DFT results

MACE-MPA-0 (machine-learned potential) run on Al2 B2 W1 in Imm2 finished: lowest optical phonon at the zone centre (negative if imaginary) = 85.54 cm⁻¹